{"formula": "CuAu-I GaAlAs2", "case": "phosphorus-for-arsenic substitution, 1 in 16", "xc": "GGA-PBEsol", "substitution energy [eV]": -0.19}
{"formula": "tetragonal bismuth oxyselenide (Bi2O2Se)", "sg": "I4/mmm, No. 139", "case": "hafnium-for-bismuth substitution, 1 in 10", "xc": "GGA-PBE", "remark": "doubtful", "substitution energy [eV]": -3.73}
{"formula": "Ta3Nb5N8", "sg": "Pm", "case": "Bi substituting for Nb (site 1 of 5), 1 in 10", "xc": "GGA-PBEsol", "substitution energy [eV]": 6.56}
{"formula": "monoclinic lithium manganese(III) oxide (LiMnO2)", "sg": "P2/c, No. 13", "case": "cobalt-for-manganese substitution, 1 in 8", "xc": "GGA-PBEsol", "substitution energy [eV]": 1.93}
{"formula": "monoclinic Mo4SSeTe6", "sg": "Pm, No. 6", "case": "bismuth-for-molybdenum substitution (site 1 of 4), 1 in 8", "xc": "GGA-PBE", "remark": "doubtful: it includes the strain energy of another functional's geometry", "substitution energy [eV]": 2.91}
{"formula": "AgAl", "sg": "R-3m", "case": "In substituting for Ag, 1 in 16", "xc": "GGA-PBEsol", "substitution energy [eV]": 0.51}
{"formula": "trigonal HfZr2CN2", "sg": "P-3m1, No. 164", "case": "sulfur-for-carbon substitution, 1 in 4", "xc": "GGA-PBEsol", "substitution energy [eV]": 0.11}
{"formula": "GaAlNP", "sg": "R3m", "case": "Ge substituting for Al, 1 in 7", "xc": "PET-OMat-S (machine-learned potential)", "substitution energy [eV]": 1.01}
{"formula": "monoclinic HfMoAs4", "sg": "Cm, No. 8", "case": "zinc-for-arsenic substitution (next to 3 As, 2 Hf and 3 Mo), 1 in 24", "xc": "PW91", "remark": "doubtful: it includes the strain energy of another functional's geometry", "substitution energy [eV]": 0.84}
{"formula": "rhombohedral CdSiN2", "sg": "R3m, No. 160", "case": "copper-for-cadmium substitution, 1 in 7", "xc": "PW91", "remark": "doubtful: it includes the strain energy of another functional's geometry", "substitution energy [eV]": 0.07}
{"formula": "ferroelectric orthorhombic zirconium oxide", "case": "nitrogen-for-oxygen substitution (3-fold site), 1 in 16", "xc": "SevenNet-0 (machine-learned potential)", "substitution energy [eV]": 5.12}
{"formula": "Hf4ZrN5", "sg": "C2/m", "case": "H substituting for N (site 3 of 3), 1 in 15", "xc": "GGA-PBE", "remark": "doubtful: it includes the strain energy of another functional's geometry", "substitution energy [eV]": 3.27}